First-principles data

PBEsol run on RuLaSrBaO6 in #146, +3% uniaxial strain along [11-20], other dimensions held (remark: not the ground state; without LO-TO splitting) finished: maximum zone-center phonon frequency (no LO-TO splitting) = 692 cm⁻¹
PBEsol run on AlSbO4 in #152, on the lattice of AlAsO4 (remark: without LO-TO splitting) finished: maximum zone-center phonon frequency (no LO-TO splitting) = 908 cm⁻¹
SevenNet-0 (machine-learned potential) run on ZnLa7 in #225 (remark: without LO-TO splitting) finished: maximum zone-center phonon frequency (no LO-TO splitting) = 64 cm⁻¹
SevenNet-l3i5 (machine-learned potential) run on CuNiZrSi2 in #119, +2.4% uniaxial strain along [100] (remark: without LO-TO splitting) finished: maximum zone-center phonon frequency (no LO-TO splitting) = 495 cm⁻¹
optB88-vdW run on ZrScN2 in #123 (remark: without LO-TO splitting) finished: maximum zone-center phonon frequency (no LO-TO splitting) = 495 cm⁻¹
PET-OMat-S (machine-learned potential) run on Ru2YGeSi in #107, +2% biaxial strain in the (001) plane (remark: without LO-TO splitting) finished: maximum zone-center phonon frequency (no LO-TO splitting) = 372 cm⁻¹
PBEsol run on RuY2Si2 in #127 (remark: without LO-TO splitting) finished: maximum zone-center phonon frequency (no LO-TO splitting) = 396 cm⁻¹
PBEsol run on Cu10PtCo in #12, at 3 GPa (remark: without LO-TO splitting) finished: maximum zone-center phonon frequency (no LO-TO splitting) = 277 cm⁻¹
PBEsol run on LaNiBi in F-43m, +1.2% shear strain between [001] and [110] (remark: without LO-TO splitting) finished: maximum zone-center phonon frequency (no LO-TO splitting) = 143 cm⁻¹
PBEsol run on RbNbSe3 in Cmc21, +1% biaxial strain in the (001) plane (remark: without LO-TO splitting) finished: maximum zone-center phonon frequency (no LO-TO splitting) = 314 cm⁻¹
rVV10 run on Mo2HfO8 in #164, -2.4% biaxial strain in the (0001) plane (remark: without LO-TO splitting) finished: maximum zone-center phonon frequency (no LO-TO splitting) = 1002 cm⁻¹
PET-OMAD-S (machine-learned potential) run on La2Al2TeSe3 in Pm, on the lattice of La2Ga2TeSe3 (remark: without LO-TO splitting) finished: maximum zone-center phonon frequency (no LO-TO splitting) = 304 cm⁻¹